Computed values

We ran DD-PBE0 on HSE06 geometries on C replacing O next to Si replacing Hf (CO–SiHf) in ZrHfO4 (space group Pc, monoclinic) (polar orthorhombic phase, Hf and Zr in alternate (001) planes, charge -1, spin 1/2, on the O site with 2 Hf and 2 Zr at a mean 2.19 Å, about C1 symmetry, nucleus: Zr with 6 O at 2.04 to 2.28 Å and 1 C at 2.33 Å, 2.33 Å from the atom with the most spin) (remark: this charge is never the stable one; the isotropic part lacks core polarization) and found that its ⁹¹Zr dipolar hyperfine term T (A∥ = a_iso + 2T) is -6.84 MHz.
When C replacing O next to Si replacing Zr (CO–SiZr) in m-ZrO2 (charge +3, spin 1/2, on the O site with 3 Zr at a mean 2.09 Å, about C1 symmetry, nucleus: Zr with 7 O at 2.05 to 2.46 Å, 3.21 Å from the atom with the most spin) is calculated with r²SCAN on HSE06 geometries (remark: the isotropic part lacks core polarization; in a test radical the isotropic part was over 25% off the all-electron value), the ⁹¹Zr dipolar hyperfine term T (A∥ = a_iso + 2T) is -2.65 MHz.